Relaxed structures from a DFT study of the etch step *Ga + *OH + HF(g) → *Ga-F + H2O(g) (HF turning OH into H2O; once the site has reacted with 1 HF) on bare β-Ga2O3(010)

They can include metastable forms, forms that only their symmetry keeps from distorting, and reference structures, such as a clean host or a free molecule. Many lattices were held, and may come from another functional. Learned potentials proposed many of the starting structures, and made any amorphous part.

A slab (1 F, 48 Ga, 1 H and 72 O atoms), relaxed in r2SCAN+rVV10 with the first 40 atoms held:
122
Lattice="11.595 0 0 -2.9132 11.8541 0 0 0 25" pbc="T T F"
O 1.456 0.069 6.014
O 7.253 0.069 6.014
O 1.499 3.641 6.036
O 7.296 3.641 6.036
O 4.134 3.983 6
O 9.931 3.983 6
O -1.263 7.878 6.001
O 4.535 7.878 6.001
O 1.372 8.219 6.035
O 7.17 8.219 6.035
O 1.416 11.791 6.014
O 7.213 11.791 6.014
Ga 1.415 1.8 6.404
Ga 7.213 1.8 6.404
Ga -0.049 4.481 6.366
Ga 5.748 4.481 6.366
Ga 2.92 7.38 6.366
Ga 8.718 7.38 6.366
Ga 1.456 10.06 6.404
Ga 7.253 10.06 6.404
Ga 4.34 0.983 7.488
Ga 10.137 0.983 7.488
Ga 3.006 4.064 7.471
Ga 8.803 4.064 7.471
Ga -0.135 7.796 7.471
Ga 5.663 7.796 7.471
Ga -1.469 10.877 7.488
Ga 4.329 10.877 7.488
O 0.099 5.854 7.574
O 5.896 5.854 7.574
O 2.772 6.006 7.574
O 8.57 6.006 7.574
O 0.068 2.008 7.723
O 5.866 2.008 7.723
O 2.818 2.07 7.684
O 8.616 2.07 7.684
O 0.053 9.79 7.684
O 5.85 9.79 7.684
O 2.803 9.852 7.723
O 8.6 9.852 7.723
O 1.497 0.002 9.101
O 4.29 0.034 9.122
O 7.276 0.02 9.081
O 1.591 3.891 9.136
O 4.2 4.088 9.094
O 9.984 4.078 9.059
O -1.325 7.759 9.057
O 4.481 7.772 9.059
O 1.293 7.963 9.102
O 7.181 11.852 9.098
Ga 1.338 1.913 9.209
O 7.356 3.894 9.16
Ga 0.02 4.904 9.192
Ga 5.813 4.962 9.23
Ga 2.852 6.938 9.193
Ga 8.656 6.903 9.219
O 7.119 7.967 9.155
Ga 1.536 9.967 9.223
Ga 7.101 1.924 9.268
Ga 7.36 9.947 9.28
Ga -0.139 7.791 10.535
Ga 10.075 0.985 10.626
O 0.061 1.957 10.648
Ga 8.839 3.99 10.573
Ga 3.041 4.053 10.613
Ga 5.645 7.887 10.556
O 0.112 9.757 10.625
O 5.896 9.788 10.601
Ga -1.405 10.843 10.634
Ga 4.356 10.816 10.559
Ga 4.299 1.046 10.673
O 2.74 2.101 10.699
O 8.554 2.062 10.68
O 0.082 5.888 10.726
O 8.607 5.891 10.748
O 2.879 5.965 10.738
O 2.768 9.897 10.693
O 5.915 1.904 10.767
O 5.842 5.979 10.773
O 8.57 9.998 10.772
O -1.364 7.865 12.044
O 1.589 0.048 12.143
Ga 1.221 1.917 12.137
O 10.088 3.903 12.118
O 1.403 7.989 12.111
O 1.3 11.799 12.126
O 4.231 3.986 12.176
O 4.451 8.096 12.163
Ga 1.505 9.914 12.196
O 4.493 11.771 12.164
O 10.091 0.066 12.268
O 7.264 3.793 12.25
O 1.57 3.858 12.257
Ga 2.956 6.976 12.311
O 7.307 8.115 12.289
Ga 6.986 1.835 12.399
Ga 0.012 4.965 12.364
Ga 5.797 4.964 12.375
Ga 8.716 6.862 12.359
Ga 7.723 10.041 12.515
Ga -0.056 7.774 13.395
Ga 4.412 10.422 13.408
Ga 10.263 1.43 13.506
Ga 8.733 4.071 13.454
Ga 2.969 4.312 13.542
Ga 5.843 7.796 13.462
O 0.127 9.597 13.646
O 0.342 1.893 13.783
O 8.686 5.812 13.834
O 0.018 6.038 13.821
O 2.901 6.06 13.847
O 5.816 6.055 13.819
O 2.666 10.38 13.844
Ga -1.152 10.947 13.755
Ga 4.767 0.304 13.867
O 5.893 1.671 13.873
O 8.697 2.243 13.863
O 5.909 9.609 13.944
O 8.808 10.238 13.973
O 3.035 0.238 14.697
F 2.979 2.934 14.671
H 2.746 1.161 14.864

A slab (2 F, 48 Ga, 2 H and 72 O atoms), relaxed in r2SCAN+rVV10 with the first 40 atoms held:
124
Lattice="11.595 0 0 -2.9132 11.8541 0 0 0 25" pbc="T T F"
O 1.456 0.069 6.014
O 7.253 0.069 6.014
O 1.499 3.641 6.036
O 7.296 3.641 6.036
O 4.134 3.983 6
O 9.931 3.983 6
O -1.263 7.878 6.001
O 4.535 7.878 6.001
O 1.372 8.219 6.035
O 7.17 8.219 6.035
O 1.416 11.791 6.014
O 7.213 11.791 6.014
Ga 1.415 1.8 6.404
Ga 7.213 1.8 6.404
Ga -0.049 4.481 6.366
Ga 5.748 4.481 6.366
Ga 2.92 7.38 6.366
Ga 8.718 7.38 6.366
Ga 1.456 10.06 6.404
Ga 7.253 10.06 6.404
Ga 4.34 0.983 7.488
Ga 10.137 0.983 7.488
Ga 3.006 4.064 7.471
Ga 8.803 4.064 7.471
Ga -0.135 7.796 7.471
Ga 5.663 7.796 7.471
Ga -1.469 10.877 7.488
Ga 4.329 10.877 7.488
O 0.099 5.854 7.574
O 5.896 5.854 7.574
O 2.772 6.006 7.574
O 8.57 6.006 7.574
O 0.068 2.008 7.723
O 5.866 2.008 7.723
O 2.818 2.07 7.684
O 8.616 2.07 7.684
O 0.053 9.79 7.684
O 5.85 9.79 7.684
O 2.803 9.852 7.723
O 8.6 9.852 7.723
O 7.291 0.027 9.057
O 10.082 0.002 9.095
O 1.588 3.881 9.143
O 4.185 4.083 9.089
O 9.98 4.058 9.066
O -1.309 7.777 9.054
O 4.503 7.786 9.087
O 1.306 7.978 9.111
O 7.123 7.966 9.116
O -1.429 11.841 9.112
O 4.29 0.051 9.151
Ga 1.348 1.899 9.214
Ga 7.095 1.924 9.247
O 7.354 3.884 9.152
Ga 0.014 4.896 9.194
Ga 5.803 4.947 9.219
Ga 8.674 6.92 9.2
Ga 2.869 6.952 9.2
Ga 7.344 9.949 9.248
Ga 1.522 9.983 9.233
Ga -0.116 7.803 10.539
Ga 4.334 10.823 10.52
Ga 10.102 0.976 10.63
Ga 8.822 3.999 10.585
Ga 3.025 4.056 10.613
Ga 5.728 7.861 10.566
O 5.894 9.79 10.622
O 0.085 1.936 10.669
O 8.556 2.034 10.71
O 2.742 2.068 10.717
O 0.096 5.897 10.714
O 8.628 5.9 10.71
O 0.102 9.787 10.651
O 2.732 9.94 10.713
O 8.521 9.985 10.742
Ga -1.45 10.828 10.655
Ga 4.314 1.024 10.751
O 5.939 1.871 10.75
O 2.888 5.986 10.751
O 5.814 5.953 10.76
O -1.36 7.878 12.02
Ga 1.28 1.89 12.148
O 10.104 3.915 12.113
O 4.246 3.955 12.135
O 1.375 8.018 12.133
O 7.189 7.984 12.094
O 7.343 3.83 12.161
O 1.58 3.858 12.213
O 4.51 11.676 12.154
O -1.382 11.84 12.205
O 4.184 0.014 12.291
O 10.113 0.09 12.286
Ga 7.131 1.814 12.301
Ga 5.816 4.905 12.339
Ga 0.034 4.968 12.349
Ga 8.717 6.886 12.305
Ga 2.917 6.985 12.336
O 4.403 8.161 12.253
Ga 1.451 9.965 12.253
Ga 7.521 9.983 12.417
Ga 4.405 10.1 13.167
Ga 8.75 4.128 13.45
Ga -0.088 7.779 13.408
Ga 10.26 1.492 13.48
Ga 2.994 4.263 13.517
Ga 5.894 7.699 13.468
O 0.08 9.606 13.715
Ga -1.392 10.728 13.738
O 6.075 1.767 13.77
O 0.345 1.942 13.784
O 8.656 5.874 13.803
O 0 6.037 13.809
O 2.892 6.009 13.836
O 5.786 5.969 13.808
O 5.986 9.535 13.843
O 8.687 9.814 13.789
O 2.723 10.277 13.77
Ga 5.119 0.293 13.917
O 8.738 2.319 13.887
F 2.95 2.763 14.459
H 1.243 1.005 14.794
O 1.674 0.161 15.134
F 4.131 0.225 15.42
H 2.641 0.332 15.359

A slab (2 F, 48 Ga, 2 H and 72 O atoms), relaxed in r2SCAN+rVV10 with the first 40 atoms held:
124
Lattice="11.595 0 0 -2.9132 11.8541 0 0 0 25" pbc="T T F"
O 1.456 0.069 6.014
O 7.253 0.069 6.014
O 1.499 3.641 6.036
O 7.296 3.641 6.036
O 4.134 3.983 6
O 9.931 3.983 6
O -1.263 7.878 6.001
O 4.535 7.878 6.001
O 1.372 8.219 6.035
O 7.17 8.219 6.035
O 1.416 11.791 6.014
O 7.213 11.791 6.014
Ga 1.415 1.8 6.404
Ga 7.213 1.8 6.404
Ga -0.049 4.481 6.366
Ga 5.748 4.481 6.366
Ga 2.92 7.38 6.366
Ga 8.718 7.38 6.366
Ga 1.456 10.06 6.404
Ga 7.253 10.06 6.404
Ga 4.34 0.983 7.488
Ga 10.137 0.983 7.488
Ga 3.006 4.064 7.471
Ga 8.803 4.064 7.471
Ga -0.135 7.796 7.471
Ga 5.663 7.796 7.471
Ga -1.469 10.877 7.488
Ga 4.329 10.877 7.488
O 0.099 5.854 7.574
O 5.896 5.854 7.574
O 2.772 6.006 7.574
O 8.57 6.006 7.574
O 0.068 2.008 7.723
O 5.866 2.008 7.723
O 2.818 2.07 7.684
O 8.616 2.07 7.684
O 0.053 9.79 7.684
O 5.85 9.79 7.684
O 2.803 9.852 7.723
O 8.6 9.852 7.723
O 4.286 0.039 9.133
O 7.278 0.028 9.065
O 1.593 3.891 9.14
O 4.196 4.096 9.097
O 9.98 4.071 9.059
O -1.32 7.763 9.057
O 4.497 7.767 9.077
O 1.296 7.961 9.099
O 7.127 7.966 9.147
O -1.422 11.851 9.101
O 7.178 11.852 9.098
Ga 1.343 1.909 9.209
O 7.347 3.894 9.163
Ga 0.017 4.897 9.19
Ga 5.808 4.972 9.234
Ga 2.861 6.943 9.197
Ga 8.664 6.905 9.214
Ga 1.527 9.97 9.219
Ga 7.091 1.928 9.267
Ga 7.36 9.948 9.277
Ga -0.129 7.788 10.535
Ga 4.342 10.819 10.529
Ga 10.076 0.983 10.628
O 0.061 1.957 10.645
Ga 8.831 3.982 10.575
Ga 3.038 4.057 10.617
Ga 5.689 7.889 10.567
O 0.105 9.758 10.626
O 5.888 9.788 10.597
Ga -1.423 10.83 10.631
Ga 4.297 1.03 10.71
O 2.74 2.096 10.704
O 8.547 2.05 10.686
O 0.086 5.884 10.722
O 8.608 5.882 10.732
O 2.76 9.89 10.68
O 5.916 1.885 10.766
O 2.895 5.981 10.752
O 5.83 5.981 10.788
O 8.55 9.995 10.78
O -1.365 7.862 12.038
O 1.586 0.04 12.134
Ga 1.225 1.911 12.131
O 10.088 3.905 12.115
O 1.386 7.986 12.102
O 7.277 3.784 12.233
O 4.228 3.978 12.176
O 7.287 8.07 12.22
O 4.434 8.173 12.238
Ga 1.492 9.915 12.193
O 4.492 11.716 12.154
O 1.305 11.798 12.179
O 10.095 0.073 12.271
O 1.57 3.859 12.251
Ga 8.723 6.848 12.337
Ga 2.951 6.997 12.324
Ga 7.005 1.801 12.385
Ga 5.803 4.936 12.374
Ga 0.013 4.963 12.36
Ga 7.672 10.034 12.525
Ga 4.419 10.229 13.261
Ga -0.065 7.77 13.398
Ga 10.271 1.429 13.515
Ga 8.733 4.068 13.453
Ga 2.966 4.312 13.537
Ga 5.894 7.759 13.473
O 0.119 9.588 13.668
Ga -1.174 10.924 13.733
O 5.9 1.676 13.837
O 0.355 1.884 13.782
O 8.666 5.813 13.822
O 0.008 6.033 13.82
O 5.797 6.026 13.822
O 2.896 6.06 13.847
O 2.692 10.285 13.782
Ga 4.873 0.235 13.93
O 8.709 2.246 13.869
O 5.988 9.591 13.893
O 8.799 10.198 13.957
O 2.978 0.24 14.697
F 2.96 2.929 14.664
H 2.696 1.182 14.752
H 1.073 11.816 16.054
F 2.024 11.799 16.141

A slab (2 F, 48 Ga and 71 O atoms), relaxed in r2SCAN+rVV10 with the first 40 atoms held:
121
Lattice="11.595 0 0 -2.9132 11.8541 0 0 0 25" pbc="T T F"
O 1.456 0.069 6.014
O 7.253 0.069 6.014
O 1.499 3.641 6.036
O 7.296 3.641 6.036
O 4.134 3.983 6
O 9.931 3.983 6
O -1.263 7.878 6.001
O 4.535 7.878 6.001
O 1.372 8.219 6.035
O 7.17 8.219 6.035
O 1.416 11.791 6.014
O 7.213 11.791 6.014
Ga 1.415 1.8 6.404
Ga 7.213 1.8 6.404
Ga -0.049 4.481 6.366
Ga 5.748 4.481 6.366
Ga 2.92 7.38 6.366
Ga 8.718 7.38 6.366
Ga 1.456 10.06 6.404
Ga 7.253 10.06 6.404
Ga 4.34 0.983 7.488
Ga 10.137 0.983 7.488
Ga 3.006 4.064 7.471
Ga 8.803 4.064 7.471
Ga -0.135 7.796 7.471
Ga 5.663 7.796 7.471
Ga -1.469 10.877 7.488
Ga 4.329 10.877 7.488
O 0.099 5.854 7.574
O 5.896 5.854 7.574
O 2.772 6.006 7.574
O 8.57 6.006 7.574
O 0.068 2.008 7.723
O 5.866 2.008 7.723
O 2.818 2.07 7.684
O 8.616 2.07 7.684
O 0.053 9.79 7.684
O 5.85 9.79 7.684
O 2.803 9.852 7.723
O 8.6 9.852 7.723
O 1.498 0.001 9.103
O 4.291 0.034 9.124
O 7.276 0.018 9.081
O 1.588 3.888 9.135
O 4.197 4.084 9.09
O 9.981 4.075 9.059
O -1.326 7.761 9.055
O 4.482 7.781 9.06
O 1.293 7.966 9.103
O 7.181 11.852 9.096
Ga 1.338 1.913 9.216
O 7.351 3.891 9.159
Ga 0.018 4.901 9.191
Ga 5.807 4.96 9.228
Ga 2.854 6.944 9.189
Ga 8.655 6.906 9.217
O 7.119 7.971 9.151
Ga 1.535 9.968 9.224
Ga 7.1 1.921 9.269
Ga 7.361 9.948 9.276
Ga -0.14 7.788 10.533
Ga 10.082 0.987 10.623
Ga 8.83 3.991 10.571
Ga 3.035 4.05 10.612
Ga 5.651 7.891 10.557
O 0.109 9.758 10.633
O 5.9 9.794 10.608
Ga -1.408 10.848 10.638
Ga 4.355 10.82 10.563
Ga 4.3 1.047 10.676
O 0.074 1.941 10.663
O 2.74 2.091 10.702
O 8.555 2.057 10.678
O 0.079 5.885 10.725
O 8.605 5.893 10.742
O 2.878 5.966 10.728
O 2.763 9.905 10.7
O 5.921 1.89 10.774
O 5.842 5.986 10.764
O 8.569 10 10.771
O -1.364 7.859 12.043
O 10.079 3.902 12.111
O 4.239 3.995 12.149
O 1.404 7.981 12.108
O 1.273 11.798 12.135
O 1.582 0.037 12.171
Ga 1.23 1.918 12.17
O 7.267 3.804 12.229
O 1.579 3.857 12.235
O 4.444 8.101 12.167
Ga 1.5 9.906 12.202
O 4.48 11.764 12.174
O 10.077 0.061 12.263
Ga 2.958 6.965 12.304
O 7.29 8.105 12.268
Ga 7.004 1.841 12.405
Ga 0.017 4.942 12.355
Ga 5.797 4.968 12.361
Ga 8.711 6.864 12.352
Ga 7.685 10.035 12.498
Ga 8.727 4.082 13.445
Ga -0.051 7.732 13.388
Ga 4.4 10.4 13.401
Ga 10.236 1.437 13.489
Ga 2.986 4.295 13.539
Ga 5.839 7.786 13.461
O 0.124 9.553 13.656
Ga -1.18 10.855 13.715
Ga 4.783 0.325 13.844
O 0.296 1.934 13.775
O 8.663 2.245 13.834
O 8.683 5.821 13.831
O 0.017 6.004 13.82
O 2.903 6.047 13.837
O 5.819 6.046 13.815
O 2.655 10.384 13.843
O 5.897 1.688 13.877
O 5.907 9.602 13.935
O 8.777 10.191 13.963
F 3.028 2.858 14.552
F 3.071 0.108 14.658

A slab (2 F, 48 Ga and 71 O atoms), relaxed in r2SCAN+rVV10 with the first 40 atoms held:
121
Lattice="11.595 0 0 -2.9132 11.8541 0 0 0 25" pbc="T T F"
O 1.456 0.069 6.014
O 7.253 0.069 6.014
O 1.499 3.641 6.036
O 7.296 3.641 6.036
O 4.134 3.983 6
O 9.931 3.983 6
O -1.263 7.878 6.001
O 4.535 7.878 6.001
O 1.372 8.219 6.035
O 7.17 8.219 6.035
O 1.416 11.791 6.014
O 7.213 11.791 6.014
Ga 1.415 1.8 6.404
Ga 7.213 1.8 6.404
Ga -0.049 4.481 6.366
Ga 5.748 4.481 6.366
Ga 2.92 7.38 6.366
Ga 8.718 7.38 6.366
Ga 1.456 10.06 6.404
Ga 7.253 10.06 6.404
Ga 4.34 0.983 7.488
Ga 10.137 0.983 7.488
Ga 3.006 4.064 7.471
Ga 8.803 4.064 7.471
Ga -0.135 7.796 7.471
Ga 5.663 7.796 7.471
Ga -1.469 10.877 7.488
Ga 4.329 10.877 7.488
O 0.099 5.854 7.574
O 5.896 5.854 7.574
O 2.772 6.006 7.574
O 8.57 6.006 7.574
O 0.068 2.008 7.723
O 5.866 2.008 7.723
O 2.818 2.07 7.684
O 8.616 2.07 7.684
O 0.053 9.79 7.684
O 5.85 9.79 7.684
O 2.803 9.852 7.723
O 8.6 9.852 7.723
O 9.979 4.068 9.048
O -1.318 7.764 9.038
O 4.284 0.049 9.125
O 7.275 0.004 9.075
O 10.088 0.023 9.125
O 1.594 3.895 9.128
O 4.19 4.091 9.102
O 4.513 7.774 9.097
O 1.302 7.977 9.109
O 7.119 7.963 9.109
O -1.422 11.844 9.123
Ga 1.333 1.897 9.199
O 7.351 3.871 9.155
Ga 0.007 4.9 9.189
Ga 5.819 4.947 9.226
Ga 8.666 6.915 9.204
Ga 2.87 6.962 9.198
Ga 1.511 9.981 9.228
Ga 7.341 9.969 9.244
Ga 7.11 1.904 9.271
Ga -0.146 7.796 10.526
Ga 4.327 10.786 10.538
O 0.081 1.96 10.633
Ga 8.825 3.986 10.565
Ga 3.005 4.079 10.58
Ga 5.761 7.842 10.561
O 0.058 9.787 10.629
O 5.903 9.779 10.626
Ga 10.102 0.975 10.706
Ga 4.32 1.062 10.68
O 8.559 2.027 10.706
O 2.736 2.107 10.722
O 0.136 5.902 10.698
O 8.55 5.882 10.698
O 2.712 9.912 10.711
O 8.526 9.95 10.723
Ga -1.478 10.85 10.684
O 5.948 1.88 10.78
O 5.791 5.918 10.791
O 2.929 6.033 10.788
O 10.085 3.997 12.026
O -1.404 7.788 11.972
O 4.145 0.005 12.148
Ga 1.252 1.933 12.112
O 7.122 7.936 12.104
O 1.278 8.062 12.124
O 1.47 0.023 12.25
O 4.273 3.935 12.225
O 1.657 4.008 12.171
Ga 1.359 9.985 12.219
O 4.514 11.665 12.163
O 10.183 0.037 12.333
O 7.338 3.733 12.251
Ga 8.668 6.829 12.329
Ga 2.867 7.168 12.29
O 4.364 8.261 12.271
Ga 7.128 1.75 12.391
Ga 5.895 4.89 12.384
Ga -0.001 4.996 12.354
Ga 7.509 9.941 12.395
Ga 3.001 4.628 13.311
Ga 4.339 10.166 13.257
Ga -0.208 7.826 13.412
Ga 8.845 3.989 13.452
Ga 5.818 7.728 13.485
O 0.307 2.392 13.588
O 8.77 9.53 13.637
Ga 10.511 1.26 13.74
O -0.033 9.652 13.703
O 5.989 1.659 13.842
O 8.598 5.749 13.785
O 5.676 5.989 13.811
O -0.01 6.079 13.808
O 2.611 10.327 13.783
Ga -1.542 10.785 13.786
Ga 4.855 0.299 13.857
O 8.89 2.172 13.85
O 2.85 6.266 13.885
O 5.93 9.549 13.897
F 3.237 0.308 14.716
F 0.056 0.064 14.79

A slab (2 F, 48 Ga and 71 O atoms), relaxed in r2SCAN+rVV10 with the first 40 atoms held:
121
Lattice="11.595 0 0 -2.9132 11.8541 0 0 0 25" pbc="T T F"
O 1.456 0.069 6.014
O 7.253 0.069 6.014
O 1.499 3.641 6.036
O 7.296 3.641 6.036
O 4.134 3.983 6
O 9.931 3.983 6
O -1.263 7.878 6.001
O 4.535 7.878 6.001
O 1.372 8.219 6.035
O 7.17 8.219 6.035
O 1.416 11.791 6.014
O 7.213 11.791 6.014
Ga 1.415 1.8 6.404
Ga 7.213 1.8 6.404
Ga -0.049 4.481 6.366
Ga 5.748 4.481 6.366
Ga 2.92 7.38 6.366
Ga 8.718 7.38 6.366
Ga 1.456 10.06 6.404
Ga 7.253 10.06 6.404
Ga 4.34 0.983 7.488
Ga 10.137 0.983 7.488
Ga 3.006 4.064 7.471
Ga 8.803 4.064 7.471
Ga -0.135 7.796 7.471
Ga 5.663 7.796 7.471
Ga -1.469 10.877 7.488
Ga 4.329 10.877 7.488
O 0.099 5.854 7.574
O 5.896 5.854 7.574
O 2.772 6.006 7.574
O 8.57 6.006 7.574
O 0.068 2.008 7.723
O 5.866 2.008 7.723
O 2.818 2.07 7.684
O 8.616 2.07 7.684
O 0.053 9.79 7.684
O 5.85 9.79 7.684
O 2.803 9.852 7.723
O 8.6 9.852 7.723
O 9.98 4.068 9.043
O -1.318 7.76 9.038
O 4.283 0.046 9.123
O 7.271 0.006 9.076
O 10.088 0.024 9.126
O 1.597 3.895 9.125
O 4.194 4.092 9.102
O 4.515 7.773 9.098
O 1.302 7.974 9.107
O 7.12 7.966 9.114
O -1.42 11.844 9.124
Ga 1.333 1.897 9.197
O 7.347 3.872 9.158
Ga 0.009 4.898 9.187
Ga 5.819 4.954 9.229
Ga 8.664 6.914 9.205
Ga 2.871 6.961 9.196
Ga 1.512 9.978 9.226
Ga 7.341 9.971 9.248
Ga 7.107 1.905 9.276
Ga -0.145 7.788 10.525
Ga 4.327 10.792 10.543
O 0.074 1.968 10.625
Ga 8.828 3.981 10.557
Ga 3.008 4.079 10.577
Ga 5.757 7.854 10.567
O 0.058 9.781 10.626
O 5.9 9.785 10.622
Ga 10.095 0.979 10.705
Ga 4.31 1.058 10.676
O 8.554 2.031 10.699
O 2.734 2.109 10.719
O 0.129 5.892 10.701
O 8.544 5.876 10.697
O 2.716 9.908 10.708
O 8.53 9.954 10.726
Ga -1.473 10.852 10.687
O 5.939 1.874 10.785
O 5.794 5.927 10.796
O 2.932 6.031 10.785
O 10.071 3.992 12.026
O -1.406 7.781 11.972
Ga 1.239 1.942 12.107
O 1.282 8.044 12.11
O 7.14 7.953 12.116
O 1.223 11.841 12.136
O 1.47 0.039 12.244
O 4.27 3.941 12.228
O 1.655 4.008 12.167
Ga 1.362 9.965 12.207
O 4.504 11.676 12.17
O 10.18 0.042 12.332
O 7.314 3.721 12.272
Ga 8.669 6.818 12.327
Ga 2.881 7.167 12.286
O 4.374 8.266 12.271
Ga 7.087 1.75 12.412
Ga 5.889 4.9 12.39
Ga -0.011 4.984 12.357
Ga 7.548 9.953 12.413
Ga 2.992 4.631 13.309
Ga 4.346 10.178 13.266
Ga -0.204 7.816 13.407
Ga 8.833 3.98 13.453
Ga 5.829 7.741 13.489
O 0.285 2.411 13.576
Ga 10.501 1.263 13.744
O -0.012 9.638 13.686
O 8.812 9.573 13.656
Ga 4.813 0.272 13.849
O 8.596 5.742 13.785
O 5.682 6.003 13.816
O -0.01 6.07 13.809
O 2.61 10.322 13.784
Ga -1.488 10.826 13.805
O 5.933 1.644 13.858
O 8.871 2.165 13.858
O 2.854 6.27 13.884
O 5.935 9.56 13.907
F 3.135 0.246 14.659
F 0.05 0.098 14.797

A slab (2 F, 48 Ga and 71 O atoms), relaxed in r2SCAN+rVV10 with the first 40 atoms held:
121
Lattice="11.595 0 0 -2.9132 11.8541 0 0 0 25" pbc="T T F"
O 1.456 0.069 6.014
O 7.253 0.069 6.014
O 1.499 3.641 6.036
O 7.296 3.641 6.036
O 4.134 3.983 6
O 9.931 3.983 6
O -1.263 7.878 6.001
O 4.535 7.878 6.001
O 1.372 8.219 6.035
O 7.17 8.219 6.035
O 1.416 11.791 6.014
O 7.213 11.791 6.014
Ga 1.415 1.8 6.404
Ga 7.213 1.8 6.404
Ga -0.049 4.481 6.366
Ga 5.748 4.481 6.366
Ga 2.92 7.38 6.366
Ga 8.718 7.38 6.366
Ga 1.456 10.06 6.404
Ga 7.253 10.06 6.404
Ga 4.34 0.983 7.488
Ga 10.137 0.983 7.488
Ga 3.006 4.064 7.471
Ga 8.803 4.064 7.471
Ga -0.135 7.796 7.471
Ga 5.663 7.796 7.471
Ga -1.469 10.877 7.488
Ga 4.329 10.877 7.488
O 0.099 5.854 7.574
O 5.896 5.854 7.574
O 2.772 6.006 7.574
O 8.57 6.006 7.574
O 0.068 2.008 7.723
O 5.866 2.008 7.723
O 2.818 2.07 7.684
O 8.616 2.07 7.684
O 0.053 9.79 7.684
O 5.85 9.79 7.684
O 2.803 9.852 7.723
O 8.6 9.852 7.723
O 4.289 0.035 9.124
O 7.275 0.027 9.067
O 10.092 -0.001 9.097
O 1.59 3.889 9.138
O 4.194 4.092 9.098
O 9.978 4.069 9.059
O -1.323 7.762 9.055
O 4.497 7.773 9.075
O 1.292 7.962 9.097
O 7.129 7.972 9.148
O -1.42 11.851 9.107
Ga 1.341 1.91 9.218
O 7.342 3.893 9.165
Ga 0.015 4.895 9.189
Ga 5.803 4.973 9.235
Ga 2.86 6.949 9.192
Ga 8.662 6.905 9.212
Ga 1.523 9.967 9.218
Ga 7.093 1.926 9.271
Ga 7.363 9.952 9.279
Ga -0.135 7.781 10.533
Ga 4.337 10.821 10.533
Ga 10.083 0.984 10.628
Ga 8.824 3.982 10.571
Ga 3.031 4.057 10.621
Ga 5.692 7.896 10.563
O 0.096 9.756 10.627
O 5.887 9.793 10.597
Ga -1.422 10.846 10.646
Ga 4.297 1.044 10.682
O 0.073 1.943 10.663
O 8.55 2.047 10.685
O 2.739 2.092 10.703
O 0.079 5.877 10.722
O 8.598 5.882 10.728
O 2.895 5.984 10.742
O 2.756 9.883 10.682
O 5.925 1.874 10.779
O 5.826 5.993 10.784
O 8.55 10.007 10.788
O -1.37 7.85 12.035
O 10.071 3.905 12.111
O 1.382 7.969 12.091
O 1.277 11.783 12.131
O 1.584 0.039 12.176
Ga 1.228 1.918 12.173
O 7.263 3.789 12.226
O 1.578 3.86 12.237
O 4.227 3.99 12.161
O 7.277 8.075 12.219
O 4.42 8.19 12.248
Ga 1.482 9.894 12.185
O 4.471 11.708 12.164
O 10.078 0.066 12.269
Ga 8.712 6.849 12.332
Ga 2.952 6.989 12.317
Ga 7.022 1.803 12.407
Ga 0.013 4.938 12.354
Ga 5.793 4.944 12.368
Ga 7.657 10.037 12.527
Ga 4.394 10.213 13.265
Ga 8.716 4.078 13.443
Ga -0.066 7.727 13.39
Ga 10.235 1.433 13.501
Ga 5.887 7.764 13.478
Ga 2.976 4.309 13.55
O 0.115 9.542 13.653
Ga -1.173 10.857 13.721
Ga 4.836 0.262 13.835
O 0.294 1.94 13.778
O 8.659 2.242 13.832
O 8.655 5.821 13.82
O 0 5.998 13.82
O 5.791 6.031 13.817
O 2.89 6.063 13.84
O 2.665 10.313 13.798
O 5.899 1.664 13.866
O 5.972 9.595 13.9
O 8.788 10.178 13.964
F 3.106 0.093 14.647
F 3.009 2.907 14.606
